First-principles data

r²SCAN predicts that Si substituting for Ga (site 2 of 4) in In2Ga4P5As (P3m1) (1 in 16) (remark: doubtful) has a ΔE_sub of 1.65 eV.
LDA predicts that Pb substituting for Al in Pt3Al (I4/mcm) (1 in 8) (remark: doubtful: it includes the strain energy of another functional's geometry) has a ΔE_sub of 2.77 eV.
PBEsol gives a Zr substitutional on Ti (site 3 of 3) in Ti3CrAl2C2 (P3m1, no. 156) (1 in 12) a ΔE_sub of 0.57 eV.
r²SCAN gives Lu substituting for Ca in Ba2CaAl2P4 (P-1) (1 in 4) a ΔE_sub of -0.09 eV.
AM05 predicts that a Ta substitutional on Mg in AlB2-type magnesium diboride (P6/mmm, no. 191) (1 in 18) (remark: doubtful: it includes the strain energy of another functional's geometry) has a ΔE_sub of -2.09 eV.
r²SCAN gives an Au substitutional on Pt in Cs3PtH5 (P4/mbm, no. 127) (1 in 4) a ΔE_sub of 2.25 eV.
SevenNet-0 (machine-learned potential) predicts that Se substituting for O (site 7 of 8) in SrZrP2O8 (P-1) (1 in 32) has a ΔE_sub of 4.26 eV.
MACE-MPA-0+D3(BJ) (machine-learned potential) gives a Sc substitutional on Ga (site 2 of 2) in SrGa4O7 (C2/c, no. 15) (1 in 8) a ΔE_sub of -3.29 eV.
PET-OMat-S (machine-learned potential) predicts that a Fe substitutional on Ru in MoRu2Ni (P4/mmm, no. 123) (1 in 16) has a ΔE_sub of 0.03 eV.
GAM predicts that a Se substitutional on S (site 1 of 2) in Sc6Ge2PS3 (P-1, no. 2) (1 in 9) (remark: doubtful: it includes the strain energy of another functional's geometry) has a ΔE_sub of 0.59 eV.
r²SCAN predicts that an Al substitutional on B (6-fold site) in Nb7Ru6B8 (P6/m, no. 175) (1 in 16) has a ΔE_sub of 1.06 eV.
SevenNet-0 (machine-learned potential) gives Cr substituting for W in W2C (Pbcn) (1 in 16) a ΔE_sub of 0.14 eV.